Computed values

| Crystal | System | Theory | Remark | Ru 3d ΔBE due to the defect (initial state, single atom, r = 4.1 Å from the defect centre) [eV] | O 1s ΔBE due to the defect (initial state, single atom, r = 4.2 Å from the defect centre) [eV] | O 1s ΔBE due to the defect (initial state, single atom, r = 4.3 Å from the defect centre) [eV] | Ru 3d ΔBE due to the defect (initial state, single atom, r = 4.3 Å from the defect centre) [eV] |
|---|---|---|---|---|---|---|---|
| amorphous SiO$_2$ capacitor with Ru(0001) electrodes and 1.1 excess O atoms per nm² | Nb on Si's site (2.5 Å into the amorphous SiO2 from the electrode's outer plane; nearest its centre are Nb at 0.0 Å, O at 1.8 Å and O at 1.9 Å) in a stack | PBEsol on r2SCAN geometries | atoms' shifts narrowly missed their lab check; one small model of the interface | 0.05 | 0.05 | 0.12 | -0.04 |